r2SCAN+rVV10 run on OH-terminated α-cristobalite SiO2(101) with 4.9 single Si-OH groups per nm², band of the bend of OH bonded to Al and Si (one mode per cell) at the reacting site after the step O-SiMe3* + AlMe2(OiPr) → O-AlMe(OiPr)* + SiMe4 (earlier: SiMe3(NMe2) binds at O-H and loses NMe2 as HNMe2), 1.6 nm² per periodic cell (remark: such values missed their lab check in r2SCAN+rVV10; the product may have lower forms) finished: harmonic wavenumber = 1129 cm-1